[HSE] interstitial O at the interfaces of SiO2 with both polar surfaces of 4H-SiC, 0.6 Å into the amorphous SiO2 from interface 2, the C face, (000-1), of 4H-SiC against SiO2, bonded to 1 C + 2 Si at charge +2, bonded to 2 Si at charge -2 (remark: one site in one model; its depth differs with its charge): net spin moment (charge state +2) = 0.00 μB, length of the O atom's shortest bond, to C (charge state +2) = 1.319 Å, intrinsic atomic orbital (IAO) charge of the O atom (charge state +2) = -0.51 e